DFT results

Formula & Symmetry & Case & Theory & Remark & Surface energy [J/m²] \\
\hline
BiIrO4 & P21/c & (100) surface & r2SCAN & - & 0.49 \\
CaTeO3 & Pca21 & (114) surface & r2SCAN+rVV10 & - & 0.52 \\
BaTb2PdO5 & P4/mbm & (101) surface & r2SCAN & - & 1.36 \\
W4Nb4Ta & I4/mmm & (301) surface plane & r2SCAN & - & 2.82 \\
4H-SnS2 & - & (11-28) surface plane & r2SCAN & - & 0.33 \\
Tl3Pu2 & I4/mmm & (105) surface plane & r2SCAN & - & 0.64 \\
Zr5Sb3Se & P63/mcm & (0001) surface & r2SCAN & - & 1.06 \\
Ni8Si & I4/mmm & (211) surface plane & PBEsol & - & 2.58 \\
TcHf15O32 & Cm & (001) surface plane & r2SCAN & - & 1.21 \\
MgAg2GeS4 & I-4 & (101) surface plane & r2SCAN+rVV10 & may be polar & 0.63 \\
WMg15Si16O48 & Cm & (11-1) surface plane & r2SCAN & - & 1.00 \\
PbHf2B & P6_3/mmc & (10-11) surface plane & r2SCAN & - & 1.88 \\
NbUC2 & R-3m & (10-14) surface plane & r2SCAN & - & 1.64 \\
Nb3ScO9 & P2_1/m & (100) surface plane & r2SCAN & - & 0.47 \\
SnCdCu2Te2S2 & Fmm2 & (012) surface plane & r2SCAN & - & 0.32 \\
Nb5TiC4 & C2/m & (11-2) surface plane & r2SCAN & - & 2.17 \\
GaTi3C & Cmcm & (011) surface plane & r2SCAN & - & 2.16 \\
Al6Fe5Mn & Cmmm & (010) surface plane & r2SCAN & - & 1.94 \\
Ru7W & P-6m2 & (0001) surface plane & r2SCAN & - & 2.78 \\
Nb2HfC2 & Immm & (103) surface plane & r2SCAN+rVV10 & - & 2.46 \\
Ag2Tl2GeTe4 & Ibam & (110) surface plane & r2SCAN+rVV10 & - & 0.33 \\
SrPt3Cu2 & P6/mmm & (10-11) surface & r2SCAN & - & 1.61 \\
Al2ScSi & P4/mmm & (001) surface plane & r2SCAN & - & 1.08 \\
AuLa & Pnma & (102) surface plane & r2SCAN & - & 0.91 \\
AuSc2 & Pnma & (013) surface plane & r2SCAN & - & 1.55 \\
AlZnAsSe & Pmm2 & (010) surface plane & r2SCAN & - & 0.57 \\
Al2Zn2La & I4/mmm & (103) surface plane & r2SCAN & - & 1.35 \\
HfZr4O & C2/c & (110) surface & r2SCAN & - & 2.01 \\
GaCu2Te3 & Imm2 & (100) surface plane & r2SCAN & - & 0.42 \\
GaTlTe2 & I4/mcm & (321) surface plane & r2SCAN+rVV10 & - & 0.37 \\
Rh2CaO4 & Pnma & (100) surface plane & r2SCAN & - & 1.47 \\
ZnPdSc & P-62m & (10-11) surface plane & r2SCAN & - & 1.38 \\